Computed values

When CH2C(C)C(C)CH2 adsorbed on Ru(0001) precovered with 11.8 O per nm² (1.02 nm² cell) is calculated with rev-vdW-DF2, the adsorbate net charge from Bader charge analysis is -0.42 e, the ΔWF on adsorption is -1.12 eV and the top harmonic vibrational frequency of the adsorbed species is 3155 cm-1.
When EtCOOH adsorbed on bare Mo(110) (intact molecule, surface coverage 0.89 nm^-2) is calculated with r2SCAN+rVV10, the Q_Bader(adsorbate), net is -1.04 e and the adsorbate-induced work-function shift, Δφ is -0.74 eV.